PBE0 predicts that C on O's site next to interstitial H in monoclinic HfO2 (P21/c) (remark: C_O–H_i(+5) may not be converged) has a binding energy (positive if they attract) (C_O(+4) + H_i(+1) → C_O–H_i(+5)) of -0.42 eV.